Pb0.756Sn0.244Se in Fm-3m, random alloy by HSE → calculated bandgap 0.4 eV
Cs8Br4Cl3 in C2/m by r2SCAN+rVV10 → net magnetization 0.0 μ_B/atom
TiAuZn in P63/mmc, 197Au Mössbauer spectrum by r²SCAN → Mössbauer quadrupole splitting of gold 2.95 mm/s, principal component of the electric field gradient at the gold site 27.8 ×10²¹ V/m²
Pt3Pd5 in R-3m by r2SCAN+SOC → Pt orbital moment for magnetization along the c axis 0.109 μB, m_orb(Pt) for M ∥ a 0.151 μB
β-Si3N4 in P63/m, carbon substitutional on nitrogen paired with an oxygen substitutional on nitrogen (C(N)–O(N)) by HSE (remark: the host may rearrange around C_N–O_N(-2); the host may rearrange around O_N(-1)) → association energy (energy released on pairing) for (C(N)–O(N))[2−] formed from C(N)[−] + O(N)[−] -0.37 eV
C30H28N2O4S4 in P-1 by r2SCAN+rVV10 shifted to the HSE06 gap → linear absorption coefficient (direct transitions, 589 nm) 21 per μm
Cr2HfCP in Cmcm by r²SCAN → paramagnetic Curie–Weiss temperature -42 K
ZnBaAsF in P4/nmm, fluorine-on-arsenic antisite (F(As)) by r2SCAN with HSE06 band edges (remark: further charges may be stable) → zero-phonon line energy E_ZPL for capture of an electron by the defect with charge +1 0.64 eV, relaxation energy for electron capture in charge state +1 0.69 eV, mean phonon energy of the q → q − 1 electron-capture transition with q = +1 13 meV, lower bound on the Huang–Rhys factor S for electron capture in charge state +1 51.7, classical electron capture barrier for charge state +1 0.00 eV